Compound, Functional, Remark, "Adsorption energy at the step's foot, from the free atom (negative if bound) [eV]"
individual Ni adatom at the Pt(111) B-step with triangular microfacets, RPBE, the same calculation in r2SCAN+rVV10 missed its lab check on metal adatoms; the program warned about an electronic state, -3.769